Calculated properties

1. bare Si(111), with adatoms and rest atoms (2×2), Cl atom (in CH3AlCl; bonded to Al, and to Si of the surface) of reacted AlMe2Cl (split into CH3AlCl (on Si) and CH3 (on Si)), coverage 0.65 per nm²: r²SCAN+rVV10 (remark: the real surface's full reconstruction is left out; other products may be lower) internuclear distance of the chlorine-aluminum bond 2.46 Å, distance from adsorbate Cl to the bonded surface Si atom 2.24 Å, vertical distance above the highest heavy atom of the adsorbate-free surface 0.9 Å